DFT results

Formula	Symmetry	Case	Theory	Remark	Result
α-quartz silica	P3_221, trigonal	tin substituting for silicon, total magnetic moment 0 μB for q = 0 and 1 μB for q = -1	r2SCAN meta-GGA	the same atoms are lower as another defect; one vibration describes it poorly; such barriers missed their lab check, and real ones can be far lower	classical electron-capture energy barrier from the crossing of the configuration-coordinate curves, initial charge 0 0.00 eV; Marcus activation energy for electron capture by the defect in charge state 0 0.02 eV; Marcus activation energy for hole capture by the defect in charge state -1 1.79 eV
removal of one fluorine atom from an isolated MoFCl3 molecule to leave MoCl3	-	-	CCSD(T)//ωB97X-D3(BJ)	not checked against measurements	bond dissociation energy at 0 K 4.58 eV
zirconium trialuminide	I4/mmm, tetragonal	tetragonal D0_23, Zr excess of 0.2 at.%	r2SCAN + dilute-defect thermodynamics	this method missed its lab check on diffusion in compounds; a lower path may exist	apparent basal-plane diffusion activation energy at 300 °C, Al antisite–vacancy complex mechanism, formation plus migration 9.98 eV; total effective activation energy for diffusion perpendicular to the c axis by vacancy pairs (divacancies) at 300 °C, formation plus migration 6.12 eV
TiN (100), bare	-	reaction SiMe3(NMe2) → C5H14NSi* + H* (by C-H scission, on the surface's metal atoms; SiMe3(NMe2) = (dimethylamino)trimethylsilane), surface cell area 1.16 nm²	r2SCAN+rVV10	not checked against measurements	energy change of reaction from isolated reactants to adsorbed products -1.00 eV
gas-phase reaction ZrCl2Br⁻ → ZrCl2⁻ + Br	-	-	ωB97M-V//ωB97X-D3(BJ)	not checked against measurements; a ground state's spin is unsure; spin-contaminated	E_diss at 0 K 4.42 eV
S substituting for Ti at the coincidence interface of C54 TiSi2(001) with Ti-terminated TiN(111)	-	substituting for Ti 0.5 Å from the interface plane, one solute atom per 1.38 nm², matched at 7:19 surface cells, rotated by 4.2°, TiN strained by -3.1% and -3.6%, with a the shortest axis and c the longest	r2SCAN meta-GGA	not checked against measurements; an idealized interface, with no sites tried inside the TiN; may not be fully relaxed; the host has moments that may be an artifact; the interface was relaxed in a higher electronic state; the solute relaxes over 1 Å off that site	segregation energy E_seg (zero: solute substituting in bulk TiSi2, negative: bound) -2.42 eV
polar orthorhombic (Pca21) HfO2 with Nd on 6.25% of the cation sites and compensating vacancies on 1.56% of the O sites	-	zero stress, single Hf30Nd2O63 SQS, single domain, axis 1 ∥ long axis, axis 3 ∥ P (fluorite reference)	DFT (PBEsol)	not checked against measurements	stiffness coefficient C44 85 GPa; stiffness coefficient C55 79 GPa; stiffness coefficient C66 115 GPa
rutile TiO2 with 1 Mg for Ti and 1 O vacancy in 8 formula units	-	lowest arrangement found, (001) film at 0% biaxial strain, space group Cm, the ideal rutile cell's axes a ≤ b	r2SCAN+rVV10	not checked against measurements	lattice constant a 4.599 Å; lattice parameter b 4.599 Å; cell length c 2.982 Å; formula unit volume Vfu 31.53 Å³; max(abs(α − 90°), abs(β − 90°), abs(γ − 90°)) 1.5 °
SiH2Cl* → SiHCl* + H* on Co/Si-terminated CoSi2(110)	-	-	optB88-vdW//rev-vdW-DF2	not checked against measurements	reaction energy at infinite separation of the adsorbed species 0.07 eV
gas-phase dissociative ionization e⁻ + Si(OMe)3(StBu) → Si(OMe)3 + StBu⁺ (rearranged) + 2 e⁻	-	-	PBE0-D3(BJ)//ωB97X-D3(BJ)	not checked against measurements	0 K thermochemical limit for the reaction 10.24 eV
amorphous In-Ga-Zn oxide (In:Ga:Zn = 4:2:3)	-	Ga atom (bonded to 4 O at 1.81 to 1.91 Å), defect-free, quenched sample 4	HSE06 on r2SCAN geometries	such values missed their lab check; a learned potential made the glass	NQCC C_Q for Ga-71 18.8 MHz
gas-phase dissociation SiH2(NCMe) → SiH(NCMe) + H	-	NCMe: acetonitrile	CCSD(T)//ωB97X-D3(BJ)	not checked against measurements	bond dissociation energy at 0 K 3.16 eV
protonolysis reaction CuCl(g) + HI(g) → CuI(g) + HCl(g)	-	-	PW6B95-D3(BJ)//ωB97X-D3(BJ)	the same calculation in ωB97M-V missed its lab check on transition metals' reaction enthalpies	reaction enthalpy ΔHr (298 K) -45.3 kJ mol⁻¹
MoF6(g) + 3 CH3CH2OH(g) → Mo(s) + 3 CH3CHO(g) + 6 HF(g)	-	-	rev-vdW-DF2	this method missed its lab check, putting depositions too far uphill	E_elec(products) − E_elec(reactants) 4.08 eV; thermodynamic driving force as ΔG of reaction at 200 °C, each gas at 1 bar 0.15 eV; thermodynamic driving force as ΔG of reaction at 300 °C, each gas at 1 bar -0.58 eV; thermodynamic driving force as ΔG of reaction at 400 °C, each gas at 1 bar -1.31 eV
amorphous SiOCN with 11% H (modelled as Si40O40N18C10H14)	-	reaction Si-O + H2 → Si-H + H-O of one molecule with one Si-O bond, at one 1.62 Å bond picked as typical, with the attacked Si bonded to 3 O and 1 N, and the leaving O to 2 Si at an angle of 120° to the bond	rev-vdW-DF2 on r2SCAN+rVV10 geometries	the same calculation in r2SCAN+rVV10 missed its lab check on reaction energies; the glass is a bond-switching model; the attacked bond doesn't fully break	reaction energy ΔE referenced to the isolated molecule and the bare glass, negative if favorable 1.69 eV
Sb(NMe2)3 adsorbed on bare Cu(111)	-	associative (non-dissociative) adsorption at 1.14 nm⁻²	rev-vdW-DF2	-	shortest bond length between an Sb atom of the adsorbate and an Cu atom of the surface 2.60 Å
dissociative attachment of a free electron to an isolated PtCl molecule to form Pt⁻ and Cl	-	-	B2GP-PLYP-D3(BJ)//ωB97X-D3(BJ)	not checked against measurements	0 K thermochemical limit for the reaction 1.28 eV
reaction TiCpCl* → Ti(Cp)* + Cl* on Si-terminated C54-TiSi2(111)	-	-	harmonic transition-state theory on rev-vdW-DF2	this method missed its lab check on barriers	log10(kf/s⁻¹) at 200 °C 10.0; log10(kf/s⁻¹) at 300 °C 10.5; log10(kf/s⁻¹) at 400 °C 10.8; log10 kb (s⁻¹ per site, unit coverages) at 300 °C 9.1
BN	F-43m	Ta on B's site, charge +2, no free-carrier scattering, 1e20 defects/cm³	r2SCAN + T-matrix and Boltzmann transport	this method missed its lab check on dopants that give free carriers; the defect's scattering is probably a little low	κ_lat at 300 K with the defect modeled as a pure force-constant perturbation 313 W/(m K)
m-hafnium oxide	-	fluorine substituting for oxygen complexed with a nitrogen interstitial, charge +1, spin 1/2, on the O site with 3 Hf at a mean 2.08 Å, about C1 symmetry, nucleus: F with 3 Hf at 2.15 to 2.26 Å and 1 O at 2.45 Å, part of the defect, 2.54 Å from the atom with the most spin	PBEsol on HSE06 geometries	this charge is never the stable one; in a test radical the isotropic part was over 25% off the all-electron value	¹⁹F isotropic hyperfine interaction A_iso 1.95 MHz; anisotropic ¹⁹F hyperfine constant b (A∥ = a + 2b) 6.79 MHz
diamond cubic silicon	Fd-3m, cubic	technetium interstitial, charge 0, spin 1/2, about D2d symmetry, nucleus: Tc with 10 Si at 2.43 to 2.74 Å, part of the defect and with the most spin	HSE06 hybrid DFT	not checked against measurements; sensitive to the k-mesh; rough, as it's sensitive to the k-mesh	quadrupole coupling eQVzz/h of ⁹⁹Tc -22.6 MHz; η 0.00
Ru(0001), with a quarter layer of O in hcp hollows (2×2)	-	C atom (in C14H17Ru; bonded to H, 2 C and Ru; one of 7 alike) of the adsorbed product of the step Ru(EtCp)2 → C14H17Ru* + H* (Ru(EtCp)2 dissociates at a C-H bond of an ethyl's CH3), coverage 0.99 per nm²	RPBE ΔSCF on r2SCAN+rVV10 geometries	not checked against measurements; the product may have lower forms	C 1s binding energy shift relative to C bonded to H, 2 C and Ru in gas-phase Ru(EtCp)2 (1.43, 1.43 and 2.18 Å from its heavy neighbors), with the adsorbate-free surface's work function added -0.30 eV
Nb3Be2	P4/mbm	r2SCAN structure	PBEsol + Boltzmann transport with a constant mean free path	not checked against measurements	transverse orbital magnetoresistance Δρ/ρ at Bλ = 100 T nm (averaged over three axes) 2.1 %; transverse orbital magnetoresistance Δρ/ρ at Bλ = 1000 T nm (averaged over three axes) 45 %; relative resistivity change from orbital motion in a longitudinal magnetic field, averaged over three axes at Bℓ = 100 T nm 0.67 %; relative resistivity change from orbital motion in a longitudinal magnetic field, averaged over three axes at Bℓ = 1000 T nm 12 %
magnesium-doped wurtzite ZnO (16.7% of cation sites)	-	σ = 0, Zn40Mg8O48 SQS (one configuration), lowest path found for P reversal of 48 f.u., no constraint on the path	DFT (PBEsol)	not checked against measurements	switching barrier Eb 56.0 meV per formula unit